Simulation summary

[HLE17] YGaF6 (R-3): calculated minimum direct band gap = 8.405 eV
[r²SCAN] rhombohedral Ga3Al2P4Sb (R3m, rhombohedral): wavenumber of the lowest-lying optical phonon at the Brillouin zone centre (negative if imaginary) = 44.54 cm⁻¹
[HSE] Zr3SnH (Pm-3m) (remark: without LO-TO splitting): highest-frequency Γ mode without LO–TO splitting = 934 cm⁻¹
[GGA-PBEsol] monoclinic RuGe2 (C2/m, monoclinic), uniaxial strain ∥ [100]: +1%: density of states within about 0.2 eV of the Fermi energy = 0.210 states/eV per atom, strain energy = 1.330 meV atom⁻¹, uniaxial stress (+ tensile, − compressive) = 2.902 GPa
[r²SCAN] tetragonal Ti7Au (P4/mmm, tetragonal): cell volume per atom = 17.1 Å3/atom
[MACE-MPA-0 (machine-learned potential)] tetragonal LuTiSn (P4/nmm, tetragonal): cell volume per atom = 22.7 Å3/atom
[HSE06+D3(BJ)] tetragonal W2S (P4/nmm, tetragonal): density of states within about 0.2 eV of the Fermi energy = 0.506 states/eV per atom
[r²SCAN] trigonal InSiO3 (P-31m, trigonal): heat of formation = -2.14 eV atom⁻¹
[BEEF-vdW] hexagonal Ni3Au2Bi (P-6m2, hexagonal): wavenumber of the lowest-lying optical phonon at the Brillouin zone centre (negative if imaginary) = 23.36 cm⁻¹
[r²SCAN] tetragonal GeSi2 (I-4m2, tetragonal), uniaxial strain ∥ [001]: -2.4%: strain energy = 4.717 meV atom⁻¹, uniaxial stress (+ tensile, − compressive) = -2.906 GPa
[PBEsol+SOC] cubic ScAuZnAl (F-43m, cubic) (remark: without LO-TO splitting): highest-frequency Γ mode without LO–TO splitting = 242 cm⁻¹
[SCAN] tetragonal InNi2Si2 (I4/mmm, tetragonal), lattice parameters set to MgNi2Si2 values: calculated E_gap = 0.00 eV
[HSE] cubic Fe7Ga (Fm-3m, cubic): cell volume per atom = 12.8 Å3/atom
[r²SCAN+rVV10] TiCoGe (P-62m), -2.4% uniaxial strain along [11-20]: density of states within about 0.2 eV of the Fermi energy = 0.601 states/eV per atom, spin polarisation near the Fermi level = 17.82 %, largest on-site spin moment = 0.630 Bohr magnetons, strain energy = 5.140 meV atom⁻¹, uniaxial stress (+ tensile, − compressive) = -5.105 GPa
[PBEsol on HSE06 bands + SOC] CdZnS2 (P-4m2), at 1 GPa: electron mobility (directional average, 300 K) = 421.1 cm²/(V s), in-plane (basal) electron mobility at 300 K = 421.3 cm²/(V s), c-axis electron mobility at 300 K = 420.7 cm²/(V s), 300 K hole mobility μp, avg. over crystal directions = 46.33 cm²/(V s), hole drift mobility μp (⊥ c, T = 300 K) = 47.57 cm²/(V s), μh,c (300 K) = 43.85 cm²/(V s)
[EAM (force field)] orthorhombic ordered W0.25Mo0.75 (Immm, orthorhombic) (remark: without LO-TO splitting): highest-frequency Γ mode without LO–TO splitting = 280 cm⁻¹
[HSEsol] cubic ScRhNiZn (F-43m, cubic) (remark: without LO-TO splitting): highest-frequency Γ mode without LO–TO splitting = 263 cm⁻¹
[MACE-MPA-0 (machine-learned potential)] monoclinic Ba4Cd2Bi3As (Cm, monoclinic): incompressibility = 24 GPa
[GGA-PBEsol] monoclinic Zr2VCN (C2, monoclinic): density of states within about 0.2 eV of the Fermi energy = 0.466 states/eV per atom, G_VRH = 121.1 GPa, Young's modulus (Voigt–Reuss–Hill average) = 306.9 GPa, Poisson's ratio (Voigt–Reuss–Hill average) = 0.267, longitudinal acoustic velocity (polycrystalline average) = 7.558 km/s, transverse acoustic velocity vT in polycrystalline form = 4.260 km/s
[GGA-PBEsol] monoclinic Bi2Si2O7 (C2/m, monoclinic): static dielectric constant κ = 17.0
[GAM] tetragonal Zr2Ni2AlSb (I-42d, tetragonal): heat of formation = -0.27 eV atom⁻¹
[HSE] trigonal CsScGeBr6 (P312, trigonal), at 4 GPa: calculated minimum direct band gap = 3.289 eV
[r²SCAN+SOC] tetragonal MoPt8 (I4/mmm, tetragonal): calculated E_gap = 0.00 eV
[PET-OMat-S (machine-learned potential)] cubic Co7Cu (Fm-3m, cubic): G_VRH = 90.78 GPa, Young's modulus (Voigt–Reuss–Hill average) = 234.2 GPa, C11 = 252.6 GPa, C12 = 152.8 GPa, C44 = 135.4 GPa, Poisson's ratio (Voigt–Reuss–Hill average) = 0.290